{"compound": "α-Al2O3", "space_group": "R-3c", "system": "Ni_i center, neutral point defects, number density 1·10²⁰ cm⁻³", "method": "r2SCAN + T-matrix and Boltzmann transport", "remark": "this method missed its lab check", "mean phonon-defect scattering rate τ⁻¹ at a frequency of 2 THz [ns⁻¹]": 59, "mean phonon-defect scattering rate τ⁻¹ at a frequency of 3 THz [ns⁻¹]": 20, "mean phonon-defect scattering rate τ⁻¹ at a frequency of 4 THz [ns⁻¹]": 190, "mean phonon-defect scattering rate τ⁻¹ at a frequency of 6 THz [ns⁻¹]": 160, "mean phonon-defect scattering rate τ⁻¹ at a frequency of 8 THz [ns⁻¹]": 150, "mean phonon-defect scattering rate τ⁻¹ at a frequency of 12 THz [ns⁻¹]": 170}